Computed values

Q: What does LDA give for K-doped perovskite CaTiO₃ with 1 V_O (2 K_Ca per 8 f.u.) (lowest-energy config. found, stress = 0, SG Pm, pseudocubic a ≤ b ≤ c, single domain, 0 K, const. strain) (remark: the same calculation in r2SCAN+rVV10 missed its lab check; the perovskite cell's tilts and polarity may come from its cation order; functionals disagree over twofold along one direction; the cell is polar, so this may be a frozen ferroelectric's response; r2SCAN+rVV10 overestimates undoped CaTiO3's permittivity)?
A: The Tr(ε_static)/3 is 115, the a-axis static dielectric constant is 155, the static dielectric constant along b is 88.7 and the static dielectric constant along c is 101.

Task: estimate the G0W0@ωB97X-D3(BJ)//ωB97X-D3(BJ) result for gaseous GaH3(NMe3) (name: trihydrido(trimethylamine)gallium) (remark: not checked against measurements).
Answer: ionization energy of occupied level 2, counted from the highest, degenerate levels grouped 10.7 eV, ionization energy of occupied level 3, counted from the highest, degenerate levels grouped 13.9 eV, ionization energy of occupied level 4, counted from the highest, degenerate levels grouped 14.2 eV, ionization energy of occupied level 5, counted from the highest, degenerate levels grouped 14.2 eV, ionization energy of occupied level 6, counted from the highest, degenerate levels grouped 15.0 eV and ionization energy of occupied level 7, counted from the highest, degenerate levels grouped 16.9 eV

Task: estimate the r2SCAN-D4//ωB97X-D3(BJ) result for gaseous CoCp(CO)(OH2) (name: aqua(carbonyl)(cyclopentadienyl)cobalt) (remark: not checked against measurements).
Answer: negative-ion vertical detachment energy (ion made up of loosely held fragments) 1.99 eV

Q: What does r2SCAN ΔSCF on r2SCAN+rVV10 geometries give for a C atom (in C9H15Pt; bonded to H, 2 C and Pt, and to Pt of the surface) of the adsorbed product of the step Pt(MeCp)Me3 → C9H15Pt* + H* (Pt(MeCp)Me3 dissociates at a C-H bond of the ring's methyl) on Pt(111), with a quarter layer of O in fcc hollows (2×2) (coverage 0.94 per nm²) (remark: not checked against measurements; the program warned about the relaxation's electronic state; the product may have lower forms)?
A: The core-level C 1s binding-energy shift (relative to C bonded to H, 2 C and Pt in gaseous Pt(MeCp)Me3, C-C 1.43 Å, C-Pt 2.33 Å, after adding the adsorbate-free surface's work function) is 0.00 eV, the initial-state part of the C 1s shift (relative to C bonded to H, 2 C and Pt in gaseous Pt(MeCp)Me3, C-C 1.43 Å, C-Pt 2.33 Å, after adding the adsorbate-free surface's work function) is 2.15 eV and the final-state (screening) part of the C 1s shift (relative to C bonded to H, 2 C and Pt in gaseous Pt(MeCp)Me3, C-C 1.43 Å, C-Pt 2.33 Å, after adding the adsorbate-free surface's work function) is -2.15 eV.